Simulation summary

Compound, Space group, System, Theory, Remark, Result
NbVO5, P4/nmm, "(100) surface, 13.5 Å film", r2SCAN meta-GGA, -, E_surf 0.7 J/m2
Ba3Cr2S6, No. 167, "lanthanum substituting for barium (LaBa), sublattice concentration 1/12", r2SCAN+rVV10, not the ground state; doubtful: it includes the strain energy of another functional's geometry, substitution energy -0.5 eV
Ba2SnGeO6, No. 4, -, r2SCAN meta-GGA, -, volume per atom 18 Å3/atom
K2Hf2BrCl5, Amm2, -, r2SCAN meta-GGA, -, computed VBM–CBM gap 0.0 eV
CdZn5O6, No. 21, "neutral zinc vacancy (VZn) (site 2 of 3), calculated in a cell of 24 atoms", r2SCAN+D4, -, M_tot per cell 1.986 μB; largest on-site spin moment 0.401 μB
Mg3Si2, No. 127, "germanium substituting for silicon (GeSi), sublattice concentration 1/16", r2SCAN meta-GGA, -, D(E) averaged from about 0.4 eV below to about 0.4 eV above EF 0.263 states/eV per atom
La3Pd2Pt2Ga4, No. 71, -, optB88-vdW, doubtful: it includes the strain energy of another functional's geometry, mixing enthalpy with respect to Immm La3Pd4Ga4 and Immm La3Pt4Ga4 -27.51 meV/atom
Na3ScF6 (sodium hexafluoroscandate), No. 14, "(001) slab, film 16.2 angstroms in thickness", HSE06 hybrid DFT, -, computed VBM–CBM gap 8.2 eV
HgZnSeTe, No. 1, "neutral zinc vacancy (VZn) (next to 2 Se and 2 Te), calculated in a cell of 32 atoms", GGA-PBEsol, -, computed gap between the highest occupied and lowest unoccupied levels 0.000 eV
Ta2SiGe3, No. 38, -, r2SCAN meta-GGA, -, D(E) averaged from about 0.4 eV below to about 0.4 eV above EF 0.263 states/eV per atom; mixing enthalpy with respect to I4/mmm TaGe2 and I4/mmm TaSi2 15.74 meV/atom
W3MoS5Te3, No. 6, "neutral sulfur vacancy (VS) (site 5 of 5), 24-atom supercell, elemental reference states", TM, doubtful: it includes the strain energy of another functional's geometry, defect formation enthalpy ΔHf 3.9 eV
Ag3Cu7, Pmmm, -, WC, -, D(E) averaged from about 0.2 eV below to about 0.2 eV above EF 0.289 states/eV per atom
NbMo5Ir2, No. 115, "iron substituting for molybdenum (FeMo) (site 1 of 2), sublattice concentration 1/20", GGA-PBEsol, -, substitution energy 0.4 eV
TaRu3Ge2, No. 123, -, GGA-PBEsol, -, D(E) averaged from about 0.2 eV below to about 0.2 eV above EF 0.569 states/eV per atom; Voigt–Reuss–Hill shear modulus 87.17 GPa; isotropic Young's modulus in the Voigt–Reuss–Hill (VRH) scheme 234.6 GPa; elastic constant C11 389.7 GPa; elastic constant C12 161.5 GPa; elastic constant C13 200.8 GPa
Ta4W5, No. 164, "(10-10) slab, film 15.7 angstroms in thickness", HSE06 hybrid DFT, -, workfunction 4.1 eV
BaGa2Al4, No. 65, "(110) slab, film 8.6 angstroms in thickness", r2SCAN+D3(BJ), doubtful: it includes the strain energy of another functional's geometry, E_surf 0.8 J/m2